{"formula": "subsurface interstitial O under the Si-terminated MnP-type RhSi(011) surface", "case": "axes b < a < c, the most weakly bound atom of an adsorbed layer of 5.1 O atoms/nm² (4 per cell), with the others left on the surface, most stable site 2.15 to 4.3 Å deep", "xc": "rev-vdW-DF2", "remark": "a host atom moved far off its site", "largest O-induced displacement of a host atom (all O atoms in the cell combined) [Å]": 1.47, "substrate deformation energy per supercell caused by all its O atoms [eV]": 5.73}
{"formula": "Si(111), with one H on each top Si atom", "case": "O atom (in C2H2F3O2; bonded to C, and to Si of the surface) of reacted CF3COOH (turned into C2H2F3O2 (with H from the slab, on Si)), coverage 0.87 per nm²", "xc": "r2SCAN on r2SCAN+rVV10 geometries", "remark": "other products may be lower", "atoms-in-molecules (AIM) charge on O in the ground state [e]": -1.39, "Bader atomic charge q(O) in the core-hole final state, hole charge counted [e]": -0.81, "ΔN_Bader of the adsorbate (core-hole state minus ground state, overestimates charge transfer)": 0.20}
{"formula": "Ca-Hf co-doped h-BN-like AlN (16.7% Ca, 16.7% Hf of cation sites), constrained to be planar", "case": "on a wurtzite-phase (0001) template at +2% epitaxial strain, single quasirandom Al32Ca8Hf8N48 supercell", "xc": "HSE06 on r2SCAN+rVV10 geometries", "remark": "this method missed its lab check", "calculated VBM–CBM gap (counting any defect levels) [eV]": 1.87}
{"formula": "B-Nb2O5", "sg": "C2/c", "case": "interstitial Ag", "xc": "DD-RSH-CAM", "remark": "a lower state may be missing; a charge may not be stable; this method missed its lab check on levels", "zero-phonon transition energy for electron capture by the q = +2 defect [eV]": 3.14, "Franck–Condon shift for electron capture at charge +2 [eV]": 1.45, "average vibrational quantum for electron capture by a centre of charge +2 [meV]": 61, "classical CC-diagram barrier to nonradiative electron trapping by a defect of charge +2 [eV]": 0.50, "Eem (radiative e⁻ capture, initial charge +2) [eV]": 1.69, "FWHM at 300 K of the luminescence from electron capture by a centre of charge +2 [eV]": 0.77}
{"formula": "Al2Ti", "sg": "Cmmm", "case": "interstitial O next to a vacancy of Al, vacancy on the 4j Al site, with the a axis shorter than b", "xc": "PBEsol + defect scattering theory", "remark": "not checked against measurements", "isotropic average of the dilute-limit defect resistivity per at.% [μΩ cm per at.%]": 38.8}
{"formula": "amorphous In-Zn oxide (In:Zn = 1:2)", "case": "In atom (bonded to 6 O at 2.11 to 2.29 Å), defect-free, quenched sample 6", "xc": "LAK on r2SCAN geometries", "remark": "such values missed their lab check, which had only other elements; a learned potential made the glass", "¹¹⁵In NMR quadrupolar coupling parameter C_Q [MHz]": -135}
{"formula": "gas-phase adduct of ScCl2I with HI preceding protonolysis to ScClI2 and HCl", "case": "spin multiplicity 1", "xc": "ωB97X-D3(BJ)", "d(Sc–Cl) for the bond broken by the reaction [Å]": 2.27, "Mayer bond order of the Sc–Cl bond broken in the reaction": 1.09, "d(H–I) for the bond broken by the reaction [Å]": 1.62, "Mayer bond order of the H–I bond broken in the reaction": 0.96, "d(Sc–I) for the bond formed by the reaction [Å]": 2.88, "Mayer bond order of the Sc–I bond formed in the reaction": 0.46}
{"formula": "gas-phase protolysis WH2Cp2 + CH3C(O)OH → WH2(CH3C(O)O)Cp + CpH", "xc": "ωB97X-D3(BJ)", "entropy change of the reaction at 298 K and 1 bar [J/(mol K)]": 26.4, "ΔZPVE from reactants to products [kJ/mol]": -8.0}
{"formula": "product complex of the gas-phase protolysis Nb((CH3)3CN)(N(CH3)2)3 + CH3CH(CH3)OH → Nb(CH3CH(CH3)O)((CH3)3CN)(N(CH3)2)2 + HN(CH3)2", "case": "spin multiplicity 1", "xc": "ωB97X-D3(BJ)", "d(Nb–N) for the bond broken by the reaction [Å]": 2.44, "Mayer bond order of the Nb–N bond broken in the reaction": 0.30, "d(H–O) for the bond broken by the reaction [Å]": 2.60, "Mayer bond order of the H–O bond broken in the reaction": 0.00, "d(Nb–O) for the bond formed by the reaction [Å]": 1.98, "Mayer bond order of the Nb–O bond formed in the reaction": 0.81}
{"formula": "B4 ZnO", "case": "substitutional Cu on the Zn site complexed with a missing O atom, charge 0, spin 1/2, about Cs symmetry, nucleus: O with 1 Cu at 1.91 Å and 3 Zn at 2.00 Å, 1.91 Å from the atom with the most spin", "xc": "DD-PBE0 on HSE06 geometries", "remark": "this charge is never the stable one", "¹⁷O hyperfine coupling (Axx + Ayy + Azz)/3 [MHz]": -42.2, "uniaxial hyperfine constant b of the oxygen-17 nucleus (A∥ = a + 2b) [MHz]": -19.9, "¹⁷O nuclear quadrupole coupling e²Qq/h [MHz]": -2.44, "∫(ρ↑ − ρ↓) dV over the atom's Voronoi cell [electrons]": 0.115}
{"formula": "clean anatase TiO2(101)", "case": "C atom (bonded to 3 H and Si; one of 2 alike) of intact adsorbed SiMe2(NMe2)2, surface coverage 0.86 nm⁻²", "xc": "PBEsol ΔSCF on r2SCAN+rVV10 geometries", "remark": "not checked against measurements", "C 1s photoemission peak shift on the binding-energy scale, taking C coordinated to 3 H and one Si in vapor-phase SiMe2(NMe2)2 as zero [eV]": 0.18}
{"formula": "Ge4SeS3", "sg": "#2", "case": "substitutional N on the Se site, chemically ordered alloy", "xc": "HSE06", "remark": "this charge state isn't settled", "shortest N–Ge bond length, q = +1 [Å]": 1.88, "off-centre displacement of the N atom at charge +1 [Å]": 0.74, "shortest N–Ge bond length, q = -1 [Å]": 1.91, "off-centre displacement of the N atom at charge -1 [Å]": 0.51}
{"formula": "wurtzite BeO", "sg": "P63mc", "case": "B on Be's site next to F on O's site, charge +1, Cs symmetry, atom: the defect's B, with 3 O as neighbours", "xc": "r2SCAN", "highest single-atom vibrational wavenumber with all other atoms frozen [cm^-1]": 776, "Einstein wavenumber along the intermediate principal axis (all other atoms fixed) [cm^-1]": 754, "single-atom vibrational frequency in the softest direction with all other atoms frozen [cm^-1]": 734}
{"formula": "reaction Ru(acac)2(CO)2* → Ru(acac)(CO)2* + acac* on Al-terminated RuAl(100) precovered with 22.3 Ru per nm²", "case": "1.61 nm² cell, acac: acetylacetonate", "xc": "r2SCAN+rVV10//rev-vdW-DF2", "remark": "the same calculation in rev-vdW-DF2 missed its lab check on clean surfaces' barriers; the program warned about an electronic state; the search may have missed a lower arrangement of the layer; DFT didn't follow the whole path", "Ea,app (from the gas-phase reactant) [eV]": -4.96}
{"formula": "Mn at the Σ11 (332)[1-10] symmetric tilt grain boundary in bcc Mo", "case": "one solute atom per 0.93 nm²", "xc": "r2SCAN", "remark": "not checked against measurements", "ΔE_seg,FS from substitutional bulk Mo, minimum-energy site on either fracture surface, negative if bound [eV]": -0.95}
{"formula": "rock-salt MgO", "case": "substitutional Fe on the Mg site, q = +1, 5 unpaired spins", "xc": "HSE06 (partly with r2SCAN force constants) + T-matrix", "remark": "not checked against measurements; the defect's scattering is probably a little low; a charged defect's resonance can depend on the cell's size; leaves out scattering by the defect's spin or reorientation", "lowest frequency of resonant phonon scattering, identified from phase shifts, sharp or broad [THz]": 6.6}
{"formula": "H2S-covered zinc-blende ZnS(110) (one molecule per topmost Zn, degree of dissociation into SH and H equal to 1/3)", "case": "band of the wag of SH2 bonded to Zn (mixed with the rock of SH2 bonded to Zn; the higher in wavenumber of 2 such; one mode per cell) at the reacting site after the step S-H* + HfCl4 → S-HfCl3* + HCl, computational cell 1.2 nm² in area", "xc": "PBEsol", "remark": "not checked against measurements; the product may have lower forms", "IIR per cell (E ⊥ surface) [km/mol]": 1.5}
{"formula": "Ge(110), with one H on each top Ge atom", "case": "etch step (*Ge)(*GeH)2Ge• + CH2F2(g) → (*Ge)(*GeH)2GeF + CH2F(g) (the dangling bond taking F from CH2F2), 1.36 nm² cell", "xc": "transition-state theory on RPBE//r2SCAN+rVV10", "remark": "r2SCAN+rVV10 missed its lab check on barriers; semilocal DFT tends to lower or remove radicals' barriers", "log10 of the rate of passage through the TS in s⁻¹ per free site from the gas-phase reactant at 1 Torr and 25 °C": -17.8, "log10 of the rate of passage through the TS in s⁻¹ per free site from the gas-phase reactant at 1 Torr and 250 °C": -8.8, "log10 of the rate of passage through the TS in s⁻¹ per free site from the gas-phase reactant at 1 Torr and 600 °C": -3.8}
{"formula": "monoclinic HfO2", "case": "substitutional S on the O site complexed with a missing O atom, 3-fold Hf-coordinated O site (mean distance 2.08 Å) and 3-fold Hf-coordinated O site (mean distance 2.08 Å), total magnetic moment 1 μB for q = +3 and 0 μB for q = +2, metastable configuration for q = +3", "xc": "HSE06", "remark": "it has rearranged away from the named sites; one charge is never the lowest (negative U)", "mass-weighted lattice relaxation ΔQ between the +3 and +2 charge states [amu^½ Å]": 3.26, "peak atomic displacement for the +3/+2 charge-state pair [Å]": 0.21}
{"formula": "CH3CH2CH2–H bond-breaking step CH3CH2CH3* → CH3CH2CH2* + H* on Al-terminated D023-ZrAl3(110)", "xc": "r2SCAN+rVV10//rev-vdW-DF2", "remark": "the same calculation in rev-vdW-DF2 missed its lab check", "ETS − EIS, with the adsorbed reactant as initial state [eV]": 1.39, "Ea,app (from the gas-phase reactant) [eV]": 1.10}
{"formula": "neutral complex [Ru(CH2N5)2(H2O)4] in water", "case": "octahedral, singlet, ligand bound by 2 ring N; ligand, in any protonation state: 5-aminotetrazolate", "xc": "B3LYP-D4/C-PCM with no outer waters", "highest harmonic vibrational frequency [cm^-1]": 3808}
{"formula": "amorphous In-Ga-Zn-O (In:Ga:Zn = 1:2:1)", "case": "O atom (bonded to 1 In and 2 Ga; 3.05 Å from the defect) at an O vacancy (charge +2; the missing O was bonded to 2 In, 1 Ga and 1 Zn; nearest metals Ga at 2.1 Å, In at 2.3 Å, Zn at 2.6 Å, In at 3.1 Å and Zn at 3.3 Å)", "xc": "LAK on r2SCAN geometries", "remark": "such values missed their lab check; a learned potential made the glass", "¹⁷O NMR quadrupolar coupling parameter C_Q [MHz]": 5.29}
{"formula": "(101) surface of α-cristobalite SiO2 with a single-silanol density of 4.9 nm⁻²", "case": "C atom (in C5H14OSbSeSi; bonded to 3 H and Si; one of 3 alike) of the adsorbed product of the step O-Sb(OEt)2* + Se(SiMe3)2 → O-Sb(OEt)(Se(SiMe3))* + SiMe3(OEt) (earlier: Sb(OEt)3 binds at O-H and loses OEt as EtOH), surface coverage 0.61 nm⁻²", "xc": "r2SCAN+rVV10", "remark": "the product may have lower forms", "internuclear distance of the carbon-hydrogen bond [Å]": 1.09, "internuclear distance of the carbon-silicon bond [Å]": 1.87, "height along the surface normal, measured from the adsorbate-free slab's topmost heavy atom [Å]": 4.2}
{"formula": "4H-SiC", "sg": "P63mc", "case": "Si on C's site next to Ti on Si's site, 4H polytype, charge +1, spin 1/2, on the quasi-cubic site of C and the quasi-cubic site of Si, about C3v symmetry, nucleus: Ti with 4 C at 1.97 to 2.16 Å and 4 Si at 2.49 to 2.57 Å, part of the defect, 2.49 Å from the atom with the most spin", "xc": "r2SCAN on HSE06 geometries", "remark": "not checked against measurements", "e²qQ/h of ⁴⁷Ti [MHz]": 25.1}